DFT results

Crystal	Space group	Theory	Result
Ca$_3$Pd (031)	Pnma, no. 62	r2SCAN	surface energy 0.56 J/m²
ZnIn$_2$SnP$_4$	P$\bar{4}$2m, no. 111	HSE06	calculated band gap 1.26 eV